Computed values

| compound | system | method | remark | result |
|---|---|---|---|---|
| zinc-blende GaAs | point defect Au_Ga | r2SCAN meta-GGA | - | Bader charge of the Au atom in charge state -1 -0.29 e; Bader charge of the Au atom in charge state -2 -0.34 e |
| m-HfO₂ | point defect Auᵢ | r2SCAN meta-GGA | this charge state isn't settled | Bader charge of the Au atom in charge state -2 -0.78 e; Bader charge of the Au atom in charge state -3 -1.02 e |
| Au on Mo's site in free-standing monolayer 2H-MoS2 | - | HSE06 hybrid DFT | such sites, shapes and spins missed their lab check | q_Bader(Au), charge state 0 0.30 e; shortest Au–S bond length, charge state -1 2.34 Å; q_Bader(Au), charge state -1 0.33 e; net magnetic moment from spin at q = -2 1 μB; shortest Au–S bond length, charge state -2 2.33 Å; q_Bader(Au), charge state -2 0.32 e |